Calculated properties

Substitutional Os on the Ta site (OsTa) in amorphous Ta₂O₅ was studied in DFT-HSE06 (remark: this method missed its lab check; a learned potential made the glass), where its standard deviation of the site distribution of vertical levels for the +1 to 0 transition, referenced to the valence band top equals 0.41 eV, its standard deviation of the site distribution of vertical levels for the 0 to +1 transition, referenced to the valence band top equals 0.28 eV, its standard deviation of the site distribution of vertical levels for the 0 to -1 transition, referenced to the valence band top equals 0.16 eV, its standard deviation of the site distribution of vertical levels for the -1 to 0 transition, referenced to the valence band top equals 0.31 eV, its standard deviation of the site distribution of vertical levels for the -1 to -2 transition, referenced to the valence band top equals 0.08 eV and its standard deviation of the site distribution of vertical levels for the -2 to -1 transition, referenced to the valence band top equals 0.32 eV. The O vacancy (VO) in amorphous Zr₂Al₂O₇ was studied in DFT-HSE06 (remark: this method missed its lab check; a learned potential made the glass; only 2 of 6 sites gave a value), where its standard deviation of the site distribution of vertical levels for the +2 to +1 transition, referenced to the valence band top equals 0.23 eV. Within DFT-HSE06, substitutional Sn on the Zr site (SnZr) in amorphous ZrO₂ (remark: this method missed its lab check; a learned potential made the glass; only 2 of 6 sites gave a value) is found to have a standard deviation of the site distribution of vertical levels for the +1 to 0 transition, referenced to the valence band top of 0.21 eV. Within DFT-HSE06, substitutional As on the Si site (AsSi) in amorphous Si₄N₂O₅ (remark: this method missed its lab check in oxides; a learned potential made the glass; HSE06 spreads holes too much in silica; only 3 of 6 sites gave a value) is found to have a standard deviation of the site distribution of vertical levels for the -1 to 0 transition, referenced to the valence band top of 0.41 eV.